{"formula": "K2PuTe4Ti", "sg": "No. 10", "xc": "r2SCAN+rVV10", "electron density of states mass [m_e]": 4.6, "effective density of conduction states at 300 K [per cm³]": 2.4e+20, "distance to the next conduction band of its spin [eV]": 0.01, "distance to the conduction bottom of the other spin [eV]": 0.60, "hole mass [m_e]": 0.34, "hole density of states mass [m_e]": 0.31}
{"formula": "CaSiSr", "sg": "No. 216", "xc": "DFT-r2SCAN", "electron density of states mass [m_e]": 1.2, "effective density of conduction states at 300 K [per cm³]": 3.2e+19, "distance to the next conduction band [eV]": 1.31, "hole mass [m_e]": 1.6, "hole density of states mass [m_e]": 7.0, "effective density of valence states at 300 K [per cm³]": 4.7e+20}